First-principles data

Crystal	System	Method	Remark	Result
monoclinic gallium sesquioxide	lithium atom occupying a gallium lattice site complexed with a lithium atom occupying a gallium lattice site, ground-state configuration in each charge state	DD-r2SCAN	the pair may not be bound; not checked against measurements	relaxation volume ΔV_rel of the -3 charge state, Fermi energy at the valence band edge 5.2 Å3; charge-state -3 relaxation volume, Fermi level pinned to the conduction band edge -16.4 Å3
surface reaction CH₃CCCCH_ads → CH₂CCCCH_ads + H_ads on single-crystal Mo(110)	-	rev-vdW-DF2	not checked against measurements	reaction energy E_rxn, non-interacting separate adsorbates 0.05 eV